crystal; case; method; remark; result
a-Al2O3 between two TaN(001) contacts (4.8 extra O/nm²); "Ta atom (bonded to 1 O at 1.81 Å and 4 N at 2.10 to 2.25 Å; 0.5 Å outside the electrode's outer plane) in a stack"; PBEsol ΔSCF on r²SCAN geometries; "atoms' shifts narrowly missed their lab check; one small model of the interface; the stack has a lower, rebuilt form"; "Ta 4f binding energy relative to gas-phase TaF5 (solid referenced to the Fermi level, gas to the vacuum level) -10.29 eV; Ta 4f core-level shift relative to the mean binding energy inside the electrode 0.99 eV; initial-state contribution to the Ta 4f core-level shift relative to the mean line inside the electrode 0.83 eV; core-hole screening contribution to the Ta 4f binding energy shift from the average line position inside the electrode 0.16 eV"
monoclinic HfO2(001) between TaN(001) electrodes; "Ta atom (bonded to 5 N at 2.06 to 2.55 Å and 1 Hf at 3.30 Å; in the electrode's outer plane) in a stack"; r²SCAN ΔSCF; "atoms' shifts narrowly missed their lab check; one small model of the interface; the stack has a lower, rebuilt form"; "Ta 4f binding energy relative to gas-phase TaF5 (solid referenced to the Fermi level, gas to the vacuum level) -11.81 eV; Ta 4f core-level shift relative to the mean binding energy inside the electrode 0.14 eV"